Computed values

Within HSE06 + spin-orbit coupling, holes in alpha-AlCuCl₄ (remark: The holes are so heavy that they may hop rather than move in bands, which the calculation assumes) is found to have a Seebeck coefficient (1e+18 cm⁻³ doping, 900 K) of 844 uV/K, a Seebeck coefficient (1e+19 cm⁻³ doping, 900 K) of 646 uV/K, a Seebeck coefficient (1e+20 cm⁻³ doping, 900 K) of 448 uV/K and a Seebeck coefficient (1e+21 cm⁻³ doping, 900 K) of 253 uV/K. MgBaP₂O₇ (P2₁/c) was studied in r²SCAN, where its rms atomic displacement of barium per Cartesian direction at 298 K equals 0.093 Å, its rms atomic displacement of magnesium per Cartesian direction at 298 K equals 0.086 Å, its rms atomic displacement of phosphorus per Cartesian direction at 298 K equals 0.075 Å and its rms atomic displacement of oxygen per Cartesian direction at 298 K equals 0.104 Å.